With hybrid DFT (HSE06), we obtain for BiMnNbO5 (space group P-1) a maximum absolute local magnetic moment on Mn (atomic-sphere integration) of 4.21 Bohr magnetons. Calculations on SnCrGaO6 (space group P42nm, No. 102) with hybrid DFT (HSE06) yield a maximum absolute local magnetic moment on Cr (atomic-sphere integration) of 1.07 Bohr magnetons. With hybrid DFT (HSE06), we obtain for C13H16ClCuN3O3 (space group P-1) a maximum absolute local magnetic moment on Cu (atomic-sphere integration) of 0.73 Bohr magnetons. Calculations on K4CoP2O8 (space group C2/m, No. 12) with hybrid DFT (HSE06) yield a maximum absolute local magnetic moment on Co (atomic-sphere integration) of 2.65 Bohr magnetons. Calculations on PaPd3Na4O8 (space group C2/m, No. 12) with hybrid DFT (HSE06) yield a maximum absolute local magnetic moment on O (atomic-sphere integration) of 0.27 Bohr magnetons and a maximum absolute local magnetic moment on Pd (atomic-sphere integration) of 0.19 Bohr magnetons. Calculations on FrMoF6 (space group Immm) with hybrid DFT (HSE06) yield a maximum absolute local magnetic moment on Mo (atomic-sphere integration) of 0.53 Bohr magnetons. With hybrid DFT (HSE06), we obtain for SnMnSbO6 (space group C2/c, No. 15) a maximum absolute local magnetic moment on Mn (atomic-sphere integration) of 3.46 Bohr magnetons. Calculations on NiVO(PO4)2 (space group Pnma) with hybrid DFT (HSE06) yield a maximum absolute local magnetic moment on Ni (atomic-sphere integration) of 1.75 Bohr magnetons and a maximum absolute local magnetic moment on O (atomic-sphere integration) of 0.43 Bohr magnetons. With hybrid DFT (HSE06), we obtain for SmCeO2Cl2 (space group P4mm, No. 99) (remark: 4f moments left out) a maximum absolute local magnetic moment on Ce (atomic-sphere integration) of 0.93 Bohr magnetons. With hybrid DFT (HSE06), we obtain for OsNa2Rb3O6 (space group C2/m, No. 12) a maximum absolute local magnetic moment on Os (atomic-sphere integration) of 0.43 Bohr magnetons. With hybrid DFT (HSE06), we obtain for SrCoSe2O8 (space group R-3, No. 148) a maximum absolute local magnetic moment on Co (atomic-sphere integration) of 2.66 Bohr magnetons. With hybrid DFT (HSE06), we obtain for C18H10Cl8CuF4N2S2 (space group P-1, No. 2) a maximum absolute local magnetic moment on Cu (atomic-sphere integration) of 0.66 Bohr magnetons.